r²SCAN+rVV10 gives the etch step SF4(g) → F (on 2 Zn) + SF3 (on 1 O) (SF4 breaking its S-F bond) on bare wurtzite ZnO(10-10) (1.34 nm² cell) (remark: the saddle covers only a later part of the step; so low a frequency is only rough) a lower bound on the magnitude of the TS imaginary frequency of 76 cm^-1.

r²SCAN+rVV10 gives the etch step (*Ge)Ge(OH)3 + H2O(g) → *GeH + Ge(OH)4(g) (H2O breaking the last Ge-Ge back bond) on Ge(111), with one H on each top Ge atom (1.25 nm² cell) (remark: so low a frequency is only rough) a lower bound on the magnitude of the TS imaginary frequency of 105 cm^-1.

r²SCAN+rVV10 gives the reaction In-O-H* + ZrCl4 → In-O-ZrCl3* + HCl (next cycle's ligand exchange; following O-H* + InMe3 → O-InMe2* + CH4 and then O-InMe2* + H2O → O-InMe(OH)* + CH4 and then O-InMe(OH)* + H2O → O-In(OH)2* + CH4; the grafted In is bonded to one O and one OH of the surface) on OH-terminated α-cristobalite SiO2(101) with 4.9 OH nm⁻² as single silanols (periodic cell with a 1.63 nm² cross section) (remark: the starting surface has a lower form; so low a frequency is only rough) a lower bound on the magnitude of the TS imaginary frequency of 120 cm^-1.

r²SCAN+rVV10 predicts that the etch step (*N)2SiF2 + HCl(g) → (*N)SiClF2 + *NH (HCl breaking the Si-N back bond; once the site has reacted with 1 HF) on (10-10) face of beta-Si3N4 carrying 4.5 NH2 and 4.5 NH groups per square nanometer (periodic slab with a lateral area of 1.32 nm²) (remark: the saddle covers only a later part of the step; so low a frequency is only rough) has a lower bound on the magnitude of the TS imaginary frequency of 61 cm^-1.